Computed values

[r2SCAN+DMFT at 600 K with a fixed double counting] Pt3Fe5 [Cmmm]: sensitivity of the electrical resistivity to a factor-of-ten decrease in the assumed scattering rate = 5 %, S²σ (paramagnetic, DMFT, T = 600 K) = 0.7 μW/(cm K²), κ_e(600 K) from paramagnetic DMFT = 17.0 W m-1 K-1
[r2SCAN+DMFT at 600 K with a fixed double counting] G-phase Co16Nb6Ge7: sensitivity of the electrical resistivity to a factor-of-ten decrease in the assumed scattering rate = 51 %
[r2SCAN+DMFT at 600 K with a fixed double counting] Y3ThMn4Si4 [P4mm]: sensitivity of the electrical resistivity to a factor-of-ten decrease in the assumed scattering rate = 8 %, S²σ (paramagnetic, DMFT, T = 600 K) = 0.0 μW/(cm K²), κ_e(600 K) from paramagnetic DMFT = 7.3 W m-1 K-1
[r2SCAN+DMFT at 600 K with a fixed double counting] Ga3Ti2Zr3 [P63/mcm]: sensitivity of the electrical resistivity to a factor-of-ten decrease in the assumed scattering rate = 78 %
[r2SCAN+DMFT at 600 K with a fixed double counting] Al4Mn3 [Immm]: sensitivity of the electrical resistivity to a factor-of-ten decrease in the assumed scattering rate = 2 %, S²σ (paramagnetic, DMFT, T = 600 K) = 0.3 μW/(cm K²), κ_e(600 K) from paramagnetic DMFT = 7.5 W m-1 K-1
[r2SCAN+DMFT at 600 K with a fixed double counting] L21 GaFeCo2, double counting: fixed, bands: r2scan, kelvin: 600: sensitivity of the electrical resistivity to a factor-of-ten decrease in the assumed scattering rate = 8 %, S²σ (paramagnetic, DMFT, T = 600 K) = 1.6 μW/(cm K²), κ_e(600 K) from paramagnetic DMFT = 9.0 W m-1 K-1
[r2SCAN+DMFT at 600 K with a fixed double counting] Sn4Mn6ScGe2 [P6/mmm]: sensitivity of the electrical resistivity to a factor-of-ten decrease in the assumed scattering rate = 1 %, S²σ (paramagnetic, DMFT, T = 600 K) = 0.1 μW/(cm K²), electronic contribution to the thermal conductivity at 600 K (DMFT) = 6.36 W m-1 K-1
[r2SCAN+DMFT at 600 K with J = 0.3 eV and a fixed double counting] GaCoMn [I4mm], j: 0.3, double counting: fixed, bands: r2scan, kelvin: 600: sensitivity of the electrical resistivity to a factor-of-ten decrease in the assumed scattering rate = 63 %
[r2SCAN+DMFT at 600 K with a fixed double counting] MnTaSi [P-62m]: sensitivity of the electrical resistivity to a factor-of-ten decrease in the assumed scattering rate = 55 %
[r2SCAN+DMFT at 600 K with a fixed double counting] Cr2Te3 [P-31c]: sensitivity of the electrical resistivity to a factor-of-ten decrease in the assumed scattering rate = 39 %, κ_e(600 K) from paramagnetic DMFT = 3.8 W m-1 K-1
[r2SCAN+DMFT at 600 K with a fixed double counting] RuAs2O6 [P42/mnm], double counting: fixed, bands: r2scan, kelvin: 600: sensitivity of the electrical resistivity to a factor-of-ten decrease in the assumed scattering rate = 72 %
[r2SCAN+DMFT at 600 K with a fixed double counting] TiFeNi6 [Fm-3m], double counting: fixed, bands: r2scan, kelvin: 600: sensitivity of the electrical resistivity to a factor-of-ten decrease in the assumed scattering rate = 20 %, κ_e(600 K) from paramagnetic DMFT = 12.0 W m-1 K-1
[r2SCAN+DMFT at 600 K with a fixed double counting] CoMn3B4 [Pm]: sensitivity of the electrical resistivity to a factor-of-ten decrease in the assumed scattering rate = 17 %, κ_e(600 K) from paramagnetic DMFT = 12.7 W m-1 K-1
[r2SCAN+DMFT at 600 K with a fixed double counting] Sn6Mn6Hf [P6/mmm]: sensitivity of the electrical resistivity to a factor-of-ten decrease in the assumed scattering rate = 1 %, S²σ (paramagnetic, DMFT, T = 600 K) = 0.0 μW/(cm K²), electronic contribution to the thermal conductivity at 600 K (DMFT) = 7.03 W m-1 K-1
[r2SCAN+DMFT at 600 K with J = 1.1 eV and a fixed double counting] cubic Laves phase Fe2Lu, j: 1.1, double counting: fixed, bands: r2scan, kelvin: 600: sensitivity of the electrical resistivity to a factor-of-ten decrease in the assumed scattering rate = 5 %, κ_e(600 K) from paramagnetic DMFT = 11.4 W m-1 K-1
[r2SCAN+DMFT at 600 K with a fixed double counting] Sn2Co3Ti2 [R3m]: sensitivity of the electrical resistivity to a factor-of-ten decrease in the assumed scattering rate = 26 %, κ_e(600 K) from paramagnetic DMFT = 2.4 W m-1 K-1
[r2SCAN+DMFT at 600 K with a fixed double counting] antiperovskite Co4N: sensitivity of the electrical resistivity to a factor-of-ten decrease in the assumed scattering rate = 40 %, S²σ (paramagnetic, DMFT, T = 600 K) = 0.7 μW/(cm K²), κ_e(600 K) from paramagnetic DMFT = 22.8 W m-1 K-1
[r2SCAN+DMFT at 600 K with a fixed double counting] Os [Fm-3m]: sensitivity of the electrical resistivity to a factor-of-ten decrease in the assumed scattering rate = 88 %
[r2SCAN+DMFT at 600 K with J = 1.1 eV and a fixed double counting] mu-Fe7Nb6, j: 1.1, double counting: fixed, bands: r2scan, kelvin: 600: sensitivity of the electrical resistivity to a factor-of-ten decrease in the assumed scattering rate = 13 %, κ_e(600 K) from paramagnetic DMFT = 16.1 W m-1 K-1
[r2SCAN+DMFT at 600 K with U = 2.5 eV, J = 0.82 eV and a fixed double counting] D03 AlFe3, u: 2.5, j: 0.82, double counting: fixed, bands: r2scan, kelvin: 600: sensitivity of the electrical resistivity to a factor-of-ten decrease in the assumed scattering rate = 10 %, S²σ (paramagnetic, DMFT, T = 600 K) = 6.2 μW/(cm K²), κ_e(600 K) from paramagnetic DMFT = 6.6 W m-1 K-1
[r2SCAN+DMFT at 600 K with a fixed double counting] Ga2Fe3Mn3 [Pmmm]: sensitivity of the electrical resistivity to a factor-of-ten decrease in the assumed scattering rate = 3 %, S²σ (paramagnetic, DMFT, T = 600 K) = 0.0 μW/(cm K²), κ_e(600 K) from paramagnetic DMFT = 10.1 W m-1 K-1
[r2SCAN+DMFT at 600 K with a fixed double counting] CoSmGe [Pnma]: sensitivity of the electrical resistivity to a factor-of-ten decrease in the assumed scattering rate = 78 %
[r2SCAN+DMFT at 600 K with a fixed double counting] Fe3B2 [P4/mbm]: sensitivity of the electrical resistivity to a factor-of-ten decrease in the assumed scattering rate = 11 %, S²σ (paramagnetic, DMFT, T = 600 K) = 0.0 μW/(cm K²), κ_e(600 K) from paramagnetic DMFT = 14.1 W m-1 K-1
[r2SCAN+DMFT at 600 K with a fixed double counting] PdMnSb6 [C2/m]: sensitivity of the electrical resistivity to a factor-of-ten decrease in the assumed scattering rate = 8 %, S²σ (paramagnetic, DMFT, T = 600 K) = 0.5 μW/(cm K²), κ_e(600 K) from paramagnetic DMFT = 6.8 W m-1 K-1
[r2SCAN+DMFT at 600 K with a fixed double counting] CoFeB [Fmmm]: sensitivity of the electrical resistivity to a factor-of-ten decrease in the assumed scattering rate = 23 %, κ_e(600 K) from paramagnetic DMFT = 19.1 W m-1 K-1
[r2SCAN+DMFT at 600 K with a fixed double counting] Ga2Fe6C [P4/mmm]: sensitivity of the electrical resistivity to a factor-of-ten decrease in the assumed scattering rate = 9 %, S²σ (paramagnetic, DMFT, T = 600 K) = 0.1 μW/(cm K²), κ_e(600 K) from paramagnetic DMFT = 10.8 W m-1 K-1
[r2SCAN+DMFT at 600 K] Ru2Bi5O12 [C2/m]: sensitivity of the electrical resistivity to a factor-of-ten decrease in the assumed scattering rate = 4 %, κ_e(600 K) from paramagnetic DMFT = 0.6 W m-1 K-1, S²σ (paramagnetic, DMFT, T = 600 K) = 0.5 μW/(cm K²)
[r2SCAN+DMFT at 600 K with a fixed double counting] Co3FeB4 [Pm]: sensitivity of the electrical resistivity to a factor-of-ten decrease in the assumed scattering rate = 56 %
[r2SCAN+DMFT at 600 K with a fixed double counting] hexagonal Co2Ge [P63/mmc], double counting: fixed, bands: r2scan, kelvin: 600: sensitivity of the electrical resistivity to a factor-of-ten decrease in the assumed scattering rate = 66 %
[r2SCAN+DMFT at 600 K with a fixed double counting] SnMn [P6/mmm], double counting: fixed, bands: r2scan, kelvin: 600: sensitivity of the electrical resistivity to a factor-of-ten decrease in the assumed scattering rate = 1 %, κ_e(600 K) from paramagnetic DMFT = 6.5 W m-1 K-1
[r2SCAN+DMFT at 600 K with a fixed double counting] antiperovskite SnCo3C: sensitivity of the electrical resistivity to a factor-of-ten decrease in the assumed scattering rate = 69 %
[PBEsol+DMFT at 600 K] BaNd2Mn2O7 [I4/mmm]: sensitivity of the electrical resistivity to a factor-of-ten decrease in the assumed scattering rate = 5 %, κ_e(600 K) from paramagnetic DMFT = 1.4 W m-1 K-1, S²σ (paramagnetic, DMFT, T = 600 K) = 0.1 μW/(cm K²)